Computed values

We ran GGA-PBE on 2H-SiC (P63mc) (started as wurtzite) (remark: doubtful: it includes the strain energy of another functional's geometry) and found that its structural energy difference relative to the P3m1 form is -536.5 meV atom⁻¹.